{"formula": "NiCrTe4", "sg": "C2/m", "xc": "r²SCAN+rVV10", "Cr NQCC (absolute value) [MHz]": 4.53, "highest Cr NQR frequency [MHz]": 2.29}
{"formula": "Y2Zn5Al3", "sg": "Ibam", "xc": "r2SCAN", "mean Bader effective charge Q_B of Y [e]": 1.64, "mean Bader effective charge Q_B of Zn [e]": -1.10, "mean Bader effective charge Q_B of Al [e]": 0.74}
{"formula": "Ti2V3Ru", "sg": "R-3m", "xc": "r2SCAN", "interband part of Im ε(ω) at a photon energy of 3 eV": 20, "interband part of Im ε(ω) at a photon energy of 5 eV": 9.9}
{"formula": "LaRhSi2", "sg": "R-3m", "xc": "r2SCAN", "La 5d electron count per atom (filled states)": 2.2, "occupied La 5d band center relative to the Fermi level [eV]": -2.32, "La 4f electron count per atom (filled states)": 0.2, "occupied La 4f band center relative to the Fermi level [eV]": -1.74, "Rh 4d electron count per atom (filled states)": 8.4, "occupied Rh 4d band center relative to the Fermi level [eV]": -3.15}
{"formula": "VCrB3", "sg": "Cmcm", "xc": "r2SCAN", "elastic shear modulus [GPa]": 225, "Young modulus [GPa]": 523, "transverse contraction ratio": 0.16, "theoretical density [g/cm³]": 5.48, "bulk modulus under hydrostatic loading [GPa]": 257, "universal anisotropy": 0.11}
{"formula": "CsLiPdF6", "sg": "P312", "xc": "r2SCAN", "volume [Å³ per atom]": 17.4}
{"formula": "Sc5TiRu6", "sg": "Cmmm", "xc": "r2SCAN", "avg. Bader vol. (Sc) [Å³]": 9.9, "avg. Bader vol. (Ti) [Å³]": 9.8, "avg. Bader vol. (Ru) [Å³]": 22.0}
{"formula": "Mn3O4F2", "sg": "P-1", "xc": "r²SCAN+U", "C24 [GPa]": -31.6, "C25 [GPa]": -5.1, "C26 [GPa]": -8.1, "C34 [GPa]": 13.8, "C35 [GPa]": 15.2, "C36 [GPa]": 40.8}
{"formula": "KCuPuSeS2", "sg": "P21/m", "xc": "r²SCAN+rVV10", "volume [Å³ per atom]": 25.1}
{"formula": "NbPdPtAl", "sg": "P4mm", "xc": "r2SCAN", "λ_dip (reflectance) [nm]": 420, "R_min at the reflectivity dip [%]": 41}
{"formula": "PbCuF4", "sg": "I4/mcm", "xc": "r²SCAN shifted to the HSE06 gap", "direct optical absorption onset E_onset at 1 μm⁻¹ [eV]": 4.26, "calculated offset of the absorption onset above the band gap [eV]": 0.11, "direct optical absorption onset E_onset at 10 μm⁻¹ [eV]": 4.41, "direct absorption coefficient at 589 nm [per μm]": 0.00, "ideal PCE at 0.5 μm absorber thickness (direct transitions only) [%]": 0.0}
{"formula": "Y6Rh2Ge", "sg": "Immm", "xc": "r2SCAN", "mean Bader effective charge Q_B of Y [e]": 1.18, "mean Bader effective charge Q_B of Rh [e]": -2.39, "mean Bader effective charge Q_B of Ge [e]": -2.28}
{"formula": "Na2CaCdSb2", "sg": "Pmc21", "xc": "r²SCAN+rVV10", "avg. Bader vol. (Na) [Å³]": 10.7, "avg. Bader vol. (Ca) [Å³]": 15.6, "avg. Bader vol. (Cd) [Å³]": 25.7, "avg. Bader vol. (Sb) [Å³]": 51.1}
{"formula": "Rb2PuTa2O7", "sg": "I4/mmm", "xc": "r2SCAN", "total DOS at the Fermi energy calculated with SOC [per eV per atom]": 0.35}
{"formula": "AgZn2InTe4", "sg": "I-42m", "xc": "r²SCAN+rVV10", "mean Bader effective charge Q_B of Ag [e]": 0.12, "mean Bader effective charge Q_B of Zn [e]": 0.60, "mean Bader effective charge Q_B of In [e]": 0.83, "mean Bader effective charge Q_B of Te [e]": -0.54}
{"formula": "La2NiPd3Ge4", "sg": "P-4m2", "xc": "r2SCAN", "elastic shear modulus [GPa]": 35.2, "Young modulus [GPa]": 95.9, "transverse contraction ratio": 0.36, "theoretical density [g/cm³]": 8.27, "bulk modulus under hydrostatic loading [GPa]": 117, "universal anisotropy": 0.69}
{"formula": "KGdSeS", "sg": "R3m", "xc": "r²SCAN+rVV10", "valence-band separation E_v1 − E_v2 within the VBM spin channel [eV]": 0.00}
{"formula": "MgZnNiMnTi4O12", "sg": "P1", "xc": "r²SCAN+U", "incompressibility [GPa]": 186}
{"formula": "GaVF4", "sg": "C2/c", "xc": "r²SCAN+U", "volume [Å³ per atom]": 13.8}
{"formula": "La2SiP", "sg": "Cmcm", "xc": "r²SCAN+rVV10", "d_NN(Si–Si) [Å]": 2.54, "shortest La–P distance [Å]": 2.89}
{"formula": "HfCuSi2", "sg": "P4/nmm", "xc": "r2SCAN", "avg. Bader vol. (Hf) [Å³]": 13.5, "avg. Bader vol. (Cu) [Å³]": 12.2, "avg. Bader vol. (Si) [Å³]": 17.3}
{"formula": "BaPtAl3", "sg": "I4mm", "xc": "r2SCAN", "bulk resistivity times mean free path along the axis where the product is largest [×10⁻¹⁶ Ω m²]": 21.4}
{"formula": "Hf2Ni2Sn", "sg": "P42/mnm", "xc": "r2SCAN", "V_zz at the Ni nucleus [×10²¹ V/m²]": -2.77, "Ni quadrupolar asymmetry parameter η_Q": 0.69, "Ni NQCC (absolute value) [MHz]": 10.9, "highest Ni NQR frequency [MHz]": 5.84, "V_zz at the Sn nucleus [×10²¹ V/m²]": 11.3, "Sn quadrupolar asymmetry parameter η_Q": 0.00}
{"formula": "BaCu2(PO4)2·H2O", "sg": "P212121", "xc": "r²SCAN+U", "V_zz at the Ba nucleus [×10²¹ V/m²]": -6.34, "Ba quadrupolar asymmetry parameter η_Q": 0.62, "Ba NQCC (absolute value) [MHz]": 36.2, "highest Ba NQR frequency [MHz]": 19.2}